First-principles data

| Crystal | Space group | Functional | K0 [GPa] |
|---|---|---|---|
| As2GaIn2LiSe2 | P-4m2 | r²SCAN+rVV10 | 48 |